Q: What does DFT-r2SCAN give for Pb incorporated on the Ga sublattice in β-gallia (C2/m) (on the Ga site with 6 O neighbours at a mean 2.00 Å, net spin 1 μB at charge 0 and 0 μB at charge -1) (remark: one charge is never the lowest (negative U); the host also self-traps holes; such barriers missed their lab check, and real ones can be far lower)?
A: The classical capture barrier from the configuration-coordinate curves (hole capture at charge -1) is 0.74 eV and the Marcus capture barrier (hole capture at charge -1) is 0.72 eV.

Q: What does HISS give for Co incorporated on the Ti sublattice in tetragonal strontium titanium oxide (net spin 4 μB at charge -1 and 3 μB at charge -2) (remark: depends on the cell's size; may include a distortion of the host itself; from an extrapolated curve; such barriers missed their lab check, and real ones can be far lower)?
A: The classical capture barrier from the configuration-coordinate curves (hole capture at charge -2) is 0.26 eV.

Q: What does DD-r2SCAN give for Zn incorporated on the In sublattice adjacent to an In monovacancy in c-indium sesquioxide (on the In site with 6 O neighbours at a mean 2.18 Å and the In site with 6 O neighbours at a mean 2.19 Å, net spin 3 μB at charge +1 and 2 μB at charge 0) (remark: the same atoms are lower as another defect; the spin is unsure; the carrier changes its orbital on the way; from an extrapolated curve; such barriers missed their lab check, and real ones can be far lower)?
A: The classical capture barrier from the configuration-coordinate curves (electron capture at charge +1) is 0.22 eV.

Task: estimate the DFT-r2SCAN result for N incorporated on the O sublattice in anatase titanium(IV) oxide (I41/amd) (net spin 0 μB at charge +7 and 1 μB at charge +6) (remark: it has rearranged away from the named sites; the same atoms are lower as another defect; one charge is never the lowest (negative U); an unsure charge correction; the carrier changes its orbital on the way; the host also self-traps holes; from an extrapolated curve; such barriers missed their lab check, and real ones can be far lower).
Answer: classical capture barrier from the configuration-coordinate curves (hole capture at charge +6) 0.07 eV and Marcus capture barrier (hole capture at charge +6) 0.07 eV

Q: What does DFT-HSE06 give for Ti on Al's site in rhombohedral LaAlO3 (R-3c) (net spin 0 μB at charge +1 and 1 μB at charge 0) (remark: from an extrapolated curve; such barriers missed their lab check, and real ones can be far lower)?
A: The classical capture barrier from the configuration-coordinate curves (electron capture at charge +1) is 0.04 eV.

Q: What does DFT-r2SCAN give for a substitutional Ir impurity in diamond cubic elemental silicon (net spin 1 μB at charge 0 and 0 μB at charge -1) (remark: one charge would lose its carrier to a band; from an extrapolated curve; such barriers missed their lab check, and real ones can be far lower)?
A: The classical capture barrier from the configuration-coordinate curves (hole capture at charge -1) is 2.12 eV.

Task: estimate the HISS result for C incorporated on the O sublattice adjacent to an O monovacancy in monoclinic hafnium dioxide (P21/c) (on the O site with 3 Hf neighbours at a mean 2.08 Å and the O site with 3 Hf neighbours at a mean 2.08 Å, net spin 1 μB at charge +3 and 0 μB at charge +2, in a metastable form at charge +2) (remark: it has rearranged away from the named sites; one charge is never the lowest (negative U); such barriers missed their lab check, and real ones can be far lower).
Answer: classical capture barrier from the configuration-coordinate curves (electron capture at charge +3) 1.31 eV and Marcus capture barrier (electron capture at charge +3) 0.60 eV

Task: estimate the DFT-HSE06 result for P incorporated on the S sublattice in zincblende zinc(II) sulfide (net spin 1 μB at charge +2 and 0 μB at charge +1) (remark: one charge is never the lowest (negative U); such barriers missed their lab check, and real ones can be far lower).
Answer: classical capture barrier from the configuration-coordinate curves (hole capture at charge +1) 0.14 eV

Q: What does HISS give for a vacancy of N in h-BN (P63/mmc) (net spin 1 μB at charge 0 and 0 μB at charge -1) (remark: such barriers missed their lab check, and real ones can be far lower)?
A: The classical capture barrier from the configuration-coordinate curves (electron capture at charge 0) is 0.22 eV and the Marcus capture barrier (electron capture at charge 0) is 0.07 eV.

Q: What does DD-r2SCAN give for N on O's site in cubic Y2O3 (Ia-3) (net spin 1 μB at charge +2 and 0 μB at charge +1) (remark: one charge is never the lowest (negative U); the spin is unsure; the host also self-traps holes; such barriers missed their lab check, and real ones can be far lower)?
A: The classical capture barrier from the configuration-coordinate curves (hole capture at charge +1) is 0.38 eV and the Marcus capture barrier (hole capture at charge +1) is 0.38 eV.

Q: What does DFT-r2SCAN give for Ge on Hf's site in HfZrO4 (Pc) (net spin 0 μB at charge 0 and 1 μB at charge -1) (remark: one charge is never the lowest (negative U); one vibration describes it poorly; the host also self-traps holes; such barriers missed their lab check, and real ones can be far lower)?
A: The classical capture barrier from the configuration-coordinate curves (hole capture at charge -1) is 1.29 eV.

Q: What does HISS give for Mg incorporated on the Zr sublattice in monoclinic zirconium oxide (P21/c) (net spin 0 μB at charge 0 and 1 μB at charge -1) (remark: a lower electronic state was found; one charge is never the lowest (negative U); one vibration describes it poorly; the host also self-traps holes; such barriers missed their lab check, and real ones can be far lower)?
A: The classical capture barrier from the configuration-coordinate curves (hole capture at charge -1) is 0.65 eV.